DFT results

- TlAg₃₁O₁₆N₁₆S₈ (#1): r2SCANh calculated band gap 1.74 eV
- intermetallic TiIrGa₅ (#123), (112) face: r2SCAN work function 4.64 eV
- BaCuGa (Pnma): r2SCAN formation energy -0.22 eV/atom
- niobium sulfide Nb₂S (#129): r2SCAN net magnetic moment 0.00 μB/atom
- lead cadmium ruthenium oxide Pb₃CdRu₄O₁₄ (#166): r2SCAN (remark: the magnetic order is undecided) largest atomic moment 1.08 μB, magnetisation 0.00 T, size of the spin polarisation at Fermi level 0.00 %
- yttrium cobalt oxide YCoO₃ (#11): r2SCAN+U formation energy -2.61 eV/atom
- MgB₂C₂ (#57): r2SCAN volume 9.4 Å³/atom
- copper sulfide Cu₃S₂ (#113), (101) face: r2SCAN work function 5.45 eV
- cesium tantalum sulfide CsTa₆₈S₈ (#123): r2SCAN formation energy -0.23 eV/atom
- VP₂O₇ (#2): r2SCAN+U bulk modulus 44 GPa
- KLaHf₂Au₄Ga₄ (#187): r2SCAN+rVV10 formation energy -0.60 eV/atom
- CsSr₂Ni₂Ir₄Ge₂Si₂As₂ (#139): r2SCAN volume 20.0 Å³/atom